DFT results

According to PET-OMAD-S (machine-learned potential), BaSrZr2O6 in Fm-3m (+3.38% shear, axes [110] and [001]) has an energy difference ΔE with respect to the unstrained lattice of 3.870 meV/atom and a τ of 2.562 GPa.
At the LDA level, SnSi3 in P2_1/m shows a D(E) averaged from about 0.2 eV below to about 0.2 eV above EF of 0.200 states/eV per atom.